When a C substitutional on N (CN) in β-Si₃N₄ (N site in a shell of 3 Si, mean radius 1.73 Å, charge states +1 and 0 with net moments of 0 μB and 1 μB respectively) is calculated with HISS + one-dimensional multiphonon theory with HSE06 coupling (remark: one vibration describes it poorly; other routes probably dominate; depends on where the coupling is taken; such values missed their lab check badly, and real capture can be far faster), the direct multiphonon capture cross-section at 300 K (electron capture at charge +1) is 1.9e-15 cm².